First-principles data

compound & symmetry & case & functional & result \\
\hline
Ni$_{6}$PtCo$_{2}$Fe$_{3}$ & Pm & - & EAM (force field) & volume 11.2 Å³ per atom \\
Ca2TeF2 & P-3m1 & -1.5% biaxial strain in the (11-20) plane & LDA & energy relative to the unstrained cell 3.472 meV/atom; mean in-plane stress, positive in tension -1.891 GPa \\
inverse Heusler CoFe$_{2}$Si & - & (001) biaxial strain, ε$_{∥}$ = +3%, ε$_{⊥}$ = 0 & HSE06 & computed band gap 0.00 eV \\
Sc$_{4}$GeSe$_{3}$ & Cmmm & - & HISS & density of states within about 0.2 eV of the Fermi level 0.289 states/eV per atom; shear modulus (Hill average) 57.66 GPa; Young's modulus (Hill average) 141.7 GPa; Poisson's ratio (Hill average) 0.229; longitudinal speed of sound in a polycrystal 5.740 km/s; transverse speed of sound in a polycrystal 3.403 km/s \\